According to TASK on r2SCAN geometries, ZnSe (space group F-43m) doped with 3.4×10²⁰ cm⁻³ Na occupying 1.56% of the Zn sublattice (periodic dopants in charge state q = 0, undoped lattice parameters from r2SCAN, w/o SOC) (remark: not checked against measurements) has an energy of the lowest VBM-derived level in the doped crystal relative to the undoped VBM of -0.277 eV, a spectral weight in the lowest-energy level arising from valence band edge splitting of 8 %, a change in energy with doping of the next-to-lowest level arising from valence band edge splitting of 0.051 eV and a spectral weight w of the second-lowest-lying state split from the VB edge of 90 %. According to r2SCAN, InAs:Sn (F-43m, [Sn] = 1.1×10²¹ cm⁻³, 6.25% of the As sublattice) (periodic doping, neutral charge state, lattice vectors held at pristine r2SCAN+rVV10 values, SOC off) (remark: not checked against measurements) has an energy of the lowest VBM-derived level in the doped crystal relative to the undoped VBM of -0.572 eV, a spectral weight in the lowest-energy level arising from valence band edge splitting of 18 %, a change in energy with doping of the next-to-lowest level arising from valence band edge splitting of 0.298 eV and a spectral weight w of the second-lowest-lying state split from the VB edge of 80 %. At the r2SCAN level, cubic BN (F-43m) with Cd/(Cd+B) = 6.25% (5.3×10²¹ cm⁻³) (periodic dopants in charge state q = 0, undoped lattice parameters from r2SCAN, w/o SOC) (remark: not checked against measurements; its carriers are neither clearly free nor bound; the valence band edge is ill-defined) shows a dopant-induced shift ΔE of the lowest-lying sublevel of the majority-spin valence-band edge of -0.886 eV, a spectral weight of the lowest level of the split valence band edge (majority spin) of 44 %, a doping-induced shift of the second-lowest level of the split valence band edge (majority spin) of 0.617 eV and a spectral weight of the second-lowest-energy component of the split valence band maximum in the majority-spin channel of 42 %. At the LAK on r2SCAN geometries level, 3.0×10²¹ cm⁻³ Mn-doped SiC (polytype 4H, P63mc, Si-site dopant fraction 6.25%) (r2SCAN cell dimensions of the dopant-free crystal, periodic neutral dopants, k site 4-fold coordinated by C, local point group 3m, spin-orbit effects excluded) (remark: not checked against measurements; another form is close in energy, and other methods may prefer it) shows a dopant-induced shift ΔE of the lowest-lying sublevel of the majority-spin valence-band edge of -0.178 eV, a spectral weight of the lowest level of the split valence band edge (majority spin) of 75 %, a doping-induced shift of the second-lowest level of the split valence band edge (majority spin) of 2.099 eV and a spectral weight of the second-lowest-energy component of the split valence band maximum in the majority-spin channel of 11 %. At the TASK on r2SCAN geometries level, ZnO in the P63mc structure containing 5.9×10²⁰ lutetium impurities per cubic centimeter on 1.39% of the zinc lattice positions (periodic dopants in charge state q = 0, undoped lattice parameters from r2SCAN, w/o SOC) (remark: not checked against measurements) shows an energy of the lowest VBM-derived level in the doped crystal relative to the undoped VBM of -0.272 eV, a spectral weight in the lowest-energy level arising from valence band edge splitting of 11 %, a change in energy with doping of the next-to-lowest level arising from valence band edge splitting of 0.018 eV and a spectral weight w of the second-lowest-lying state split from the VB edge of 85 %. According to r2SCAN, Zn2SnO4 (P4122) with Si on 12.5% of the Sn sites (1.5×10²¹ cm⁻³) (periodic array of neutral dopants, at the undoped r2SCAN lattice, no spin-orbit coupling) (remark: not checked against measurements) has an energy of the lowest VBM-derived level in the doped crystal relative to the undoped VBM of 0.000 eV, a spectral weight in the lowest-energy level arising from valence band edge splitting of 74 %, a change in energy with doping of the next-to-lowest level arising from valence band edge splitting of 0.131 eV and a spectral weight w of the second-lowest-lying state split from the VB edge of 21 %. According to r2SCAN, Ge_Zn-doped MgZnO2 (Pmc21) at 6.25% site fraction, 1.3×10²¹ Ge/cm³ (ordered alloy, periodic neutral dopants, undoped r2SCAN lattice parameters, site sym. m, w/o SOC) (remark: not checked against measurements; another form is close in energy, and other methods may prefer it) has an energy of the lowest VBM-derived level in the doped crystal relative to the undoped VBM of -0.231 eV, a spectral weight in the lowest-energy level arising from valence band edge splitting of 13 %, a change in energy with doping of the next-to-lowest level arising from valence band edge splitting of 0.049 eV and a spectral weight w of the second-lowest-lying state split from the VB edge of 67 %. According to HSE06 on r2SCAN geometries, 4H-SiC (P63mc) doped with 7.6×10²⁰ cm⁻³ Pb (1.56% of the C sublattice) (periodically repeated neutral dopants, h site coordinated by 4 Si, r2SCAN lattice constants of the pristine host, site symmetry 3m, no SOC) (remark: not checked against measurements; another form is close in energy, and other methods may prefer it) has an energy of the lowest VBM-derived level in the doped crystal relative to the undoped VBM of -0.140 eV, a spectral weight in the lowest-energy level arising from valence band edge splitting of 83 %, a change in energy with doping of the next-to-lowest level arising from valence band edge splitting of 1.193 eV and a spectral weight w of the second-lowest-lying state split from the VB edge of 13 %.